1. cubic perovskite potassium tantalate: hybrid DFT (HSE06) a 3.988 angstrom, theoretical density 7.018 g/cm³, avg. NN distance r_NN 2.159 angstrom, Ta–neighbour distance averaged over the 6 closest atoms 1.994 angstrom; vs observed: a = 3.99 Å (cubic perovskite), density = 7.012 g/cm³ (cubic perovskite)
2. Sr3Ag3Zn8 intermetallic in C2/m, Zn-site Ga (5-fold site), 1 in 16: DFT (r2SCAN) a 14.29 angstrom, b 9.389 angstrom, length of lattice vector c 4.500 angstrom, average distance from the dopant site to its 5 nearest neighbors 2.686 angstrom, atomic volume change ΔΩ/Ω_0 0.057 %